{"formula": "WC-type NTa", "xc": "BEEF-vdW", "density of states within about 0.4 eV of the Fermi energy [states/eV per atom]": 0.051}
{"formula": "HfScZr6", "sg": "Amm2, no. 38", "xc": "DFT-PBEsol", "density of states within about 0.4 eV of the Fermi energy [states/eV per atom]": 0.995}
{"formula": "CGaNb2 MAX phase", "sg": "P63/mmc, no. 194", "xc": "DFT-PBEsol", "density of states within about 0.4 eV of the Fermi energy [states/eV per atom]": 0.398}
{"formula": "LuPdSn", "sg": "P31m, no. 157", "xc": "r²SCAN+D3(BJ)+SOC", "density of states within about 0.4 eV of the Fermi energy [states/eV per atom]": 0.376}
{"formula": "A15 AuV3", "sg": "Pm-3n, no. 223", "case": "Mo_Au, 1 in 8", "xc": "HISS", "density of states within about 0.4 eV of the Fermi energy [states/eV per atom]": 0.557}
{"formula": "Ca2La2InSnGe4", "sg": "P2/m", "xc": "DFT-r2SCAN", "density of states within about 0.4 eV of the Fermi energy [states/eV per atom]": 0.351, "excess enthalpy over a mechanical mixture of P4/m La4InSnGe4 and P4/m Ca4InSnGe4 [meV per atom]": -19.45}
{"formula": "Al4CoPt2", "sg": "R-3m, no. 166", "case": "neutral Al_Pt, 28-atom cell", "xc": "DFT-PBEsol", "density of states within about 0.4 eV of the Fermi energy [states/eV per atom]": 0.353}
{"formula": "L12 MnPt3", "sg": "Pm-3m", "case": "Ni substituting for Pt, 1 in 24", "xc": "DFT-PBEsol", "density of states within about 0.4 eV of the Fermi energy [states/eV per atom]": 0.887, "spin polarization near the Fermi level [%]": 36.84, "net spin magnetization integrated over the cell [Bohr magnetons]": 34, "maximum spin magnetic moment on a single atom [Bohr magnetons]": 3.762}
{"formula": "Pt7Sc4Zn", "sg": "P1, no. 1", "case": "close pair", "xc": "r²SCAN+SOC", "density of states within about 0.4 eV of the Fermi energy [states/eV per atom]": 0.334}
{"formula": "Hf3Zr3CN3", "sg": "Cm", "xc": "MS-B86bl", "density of states within about 0.4 eV of the Fermi energy [states/eV per atom]": 0.505}
{"formula": "IrAl3", "sg": "P63/mmc", "case": "Ga substituting for Ir, 25% Ga", "xc": "MN15-L", "density of states within about 0.4 eV of the Fermi energy [states/eV per atom]": 0.270}
{"formula": "LiMgPtSb", "sg": "F-43m, no. 216", "xc": "DFT-HSE06", "density of states within about 0.4 eV of the Fermi energy [states/eV per atom]": 0.100}
{"formula": "AsSc5Si2", "sg": "Fmmm, no. 69", "xc": "DFT-PBEsol", "remark": "doubtful: it relaxed to a cell whose proportions differ from the given one's by over 8%", "density of states within about 0.4 eV of the Fermi energy [states/eV per atom]": 1.193}
{"formula": "ordered Y3Mg1.5Zn0.5Ga", "sg": "Cm, no. 8", "xc": "DFT-PBEsol", "density of states within about 0.4 eV of the Fermi energy [states/eV per atom]": 0.821, "GH [GPa]": 30.82, "modulus of elasticity (Hill average) [GPa]": 78.14, "highest Γ-point phonon frequency of the simulation cell [cm⁻¹]": 255.8, "excess enthalpy over a mechanical mixture of P-3m1 Y3Zn2Ga and P-3m1 Y3Mg2Ga [meV per atom]": -4.079, "VRH Poisson's ratio": 0.268}
{"formula": "GaPd14V", "sg": "P4/mmm, no. 123", "case": "neutral Vac_Pd (site 1 of 5), 32-atom cell", "xc": "DFT-r2SCAN", "density of states within about 0.4 eV of the Fermi energy [states/eV per atom]": 1.061}
{"formula": "Hf6MnAsP", "sg": "P-6", "xc": "DFT-HSE06", "density of states within about 0.4 eV of the Fermi energy [states/eV per atom]": 0.416, "spin polarization near the Fermi level [%]": -2.40, "maximum spin magnetic moment on a single atom [Bohr magnetons]": 2.930}